Computed values

Compound	Space group	Theory	Formation energy [eV per atom]
CuSe2Br	P2_1/c	HSE06+D3	-0.23